First-principles data

CuHf2 (C2/m)
functional: DFT-PBEsol
average bond length from Hf to its 4 closest atoms: 2.767 Å

GeHfO$_{6}$Si (No. 1)
functional: DFT-PBEsol
average bond length from Hf to its 4 closest atoms: 1.932 Å

ordered Hf$_{0.25}$Zr$_{0.75}$O$_{2}$ (No. 121)
functional: DFT-PBE
remark: doubtful
average bond length from Hf to its 4 closest atoms: 2.063 Å

GeHfN$_{2}$O (No. 8)
functional: DFT-PBEsol
average bond length from Hf to its 4 closest atoms: 2.051 Å

CuHfInO$_{4}$ (No. 74)
functional: DFT-r2SCAN
remark: doubtful: the cells may differ in a second way, such as a distortion that only some of them made, so their differences needn't come from the stated change
average bond length from Hf to its 4 closest atoms: 2.072 Å

HfN$_{2}$OSi (No. 8)
functional: DFT-PBE
average bond length from Hf to its 4 closest atoms: 2.065 Å